Computed values

| Compound | Symmetry | Case | Theory | Result |
|---|---|---|---|---|
| CrNi | P4/mmm, no. 123 | - | SOGGA11 | softest optical mode frequency at q = 0 (negative if unstable) 180.2 1/cm |
| MgCdHg2S4 | I-42m, no. 121 | - | PET-OMAD-S (machine-learned potential) | softest optical mode frequency at q = 0 (negative if unstable) 27.66 1/cm; mean κ_lat (T = 300 K) 1.316 W/mK; lattice thermal conductivity perpendicular to the c axis at 300 K 1.435 W/mK; phonon thermal conductivity along the c-axis at 300 K 1.077 W/mK; Tr(κL)/3 at 300 K with zero isotopic mass variance 1.327 W/mK |
| BaAgI5Br | P1, no. 1 | - | HSE | softest optical mode frequency at q = 0 (negative if unstable) 26.62 1/cm |
| MnNb2O6 | C2/m, no. 12 | - | GGA-PBEsol | softest optical mode frequency at q = 0 (negative if unstable) -81.20 1/cm |
| Zr2CoSi2 | C2/m | - | PET-MAD-S 1.6 (machine-learned potential) | softest optical mode frequency at q = 0 (negative if unstable) 120.1 1/cm |
| Al2InP3 | P6_322, no. 182 | -3.6% (10-10) biaxial strain, out-of-plane dimension fixed | GFN1-xTB (tight binding) | softest optical mode frequency at q = 0 (negative if unstable) 85.09 1/cm |
| VPd7 | Fm-3m, no. 225 | - | PET-OMat-S (machine-learned potential) | softest optical mode frequency at q = 0 (negative if unstable) 50.91 1/cm |
| TiClI3 | P6_3mc, no. 186 | under 1.5 GPa pressure | r²SCAN+D3(BJ) | softest optical mode frequency at q = 0 (negative if unstable) 12.27 1/cm |
| HfCo5 | Cmmm, no. 65 | - | r²SCAN | softest optical mode frequency at q = 0 (negative if unstable) 117.8 1/cm |
| KTlI2 | R3m, no. 160 | +4.5% [11-20] uniaxial strain, lateral dimensions fixed | SG4 | softest optical mode frequency at q = 0 (negative if unstable) 33.34 1/cm; orientationally averaged electronic relative permittivity εr,∞ 3.918; static refractive index n(0) averaged over directions 1.980 |
| rutile VO2 | P42/mnm | at 2.5 GPa | HSE12s | softest optical mode frequency at q = 0 (negative if unstable) -107.8 1/cm |
| Hf4NiSi | I422 | - | GGA-PBEsol | softest optical mode frequency at q = 0 (negative if unstable) 53.06 1/cm; basal-plane ρe-ph at 300 K 126.1 μΩ·cm; phonon-limited electrical resistivity ρc at 300 K 70.95 μΩ·cm; λep 0.783; electronic MFP λe (T = 300 K) 1.662 nm |
| Gd2Si2O7 | C2/m | +1.5% biaxial strain in the (100) plane | MACE-MPA-0 (machine-learned potential) | softest optical mode frequency at q = 0 (negative if unstable) 74.65 1/cm |
| L10 CoPt | P4/mmm | - | DFT-LDA | softest optical mode frequency at q = 0 (negative if unstable) 169.0 1/cm |
| CaSnO3 | R3c | - | HSE | softest optical mode frequency at q = 0 (negative if unstable) 170.0 1/cm |
| full-Heusler FeCo2Ge | - | - | SevenNet-0 (machine-learned potential) | softest optical mode frequency at q = 0 (negative if unstable) 71.75 1/cm |